- HfPdGe (P31m), Sb substituting for Ge (next to 6 Hf and 3 Pd), 1 in 9: r2SCAN meta-GGA substitutional energy 0.76 eV
- cubic In₇Pt₃ (Im3̄m), Sn_Pt defect, 1 in every 12 substituted: MACE-MPA-0 (machine-learned potential) substitutional energy 2.05 eV
- Mg5Zn2In (Fmmm), Cd substituting for In, 1 in 4: r2SCAN meta-GGA substitutional energy 0.12 eV
- orthorhombic copper germanium selenide, Te_Se defect (next to 2 Cu and 2 Ge), 1 in every 15 substituted: PET-OMat-S (machine-learned potential) substitutional energy 0.34 eV